| formula | case | method | remark | result |
|---|---|---|---|---|
| C substituting for one Ru atom at a depth of 2.3 Å in Ru(101̄1) | C displaced from the lattice site after relaxation | rev-vdW-DF2 | this method missed its lab check on pure metals; metastable, as a structure with a displaced host atom lies lower | substitution energy E_subst with CH₄ gas minus 2 H₂ as the C source and solid Ru as the Ru sink 4.28 eV; E_seg (vs. equivalent site 4.4 Å deep, negative when this site is preferred) -0.26 eV |
| two-atom system of uncharged C and Ag in free space | lowest-energy electronic state found | scalar-relativistic r²SCAN | - | E(HOMO) at a distance of 1 Å -4.84 eV; E(HOMO) at a distance of 1.1 Å -4.95 eV; E(HOMO) at a distance of 1.2 Å -5.06 eV; E(HOMO) at a distance of 1.3 Å -5.14 eV; E(HOMO) at a distance of 1.4 Å -5.19 eV; E(HOMO) at a distance of 1.5 Å -5.21 eV |
| α-Sb₂Te₃ | As_Te, substitutional on Wyckoff site 6c, surrounded by 3 antimony atoms at a mean 3.00 Å, atoms taken from and returned to the pure elements | rev-vdW-DF2 with HSE06 band edges | an unsure finite-size correction; not checked against measurements | formation energy (EF = Eg/2) 0.23 eV; stable charge state q at midgap EF -1 e |
| AlMe3 adsorbed on hydroxylated β-Ga2O3(010), with 5.8 terminal OH and 5.8 bridging OH per nm² | 0.73 intact molecules per nm² | ωB97M-V//r²SCAN+rVV10 | not checked against measurements; at best metastable, as a reacted form is lower in r2SCAN+rVV10 | adsorption energy referenced to ½ (AlMe3)2 -1.04 eV |